Chlorotrimethylsilane adsorbed on pristine Ru(0001) (A = 1.01 nm² per cell) was studied in r²SCAN+rVV10, where its closest Cl···Ru contact, Cl of the molecule to Ru of the surface equals 2.54 Å and its Bader charge of the adsorbate equals 0.01 e.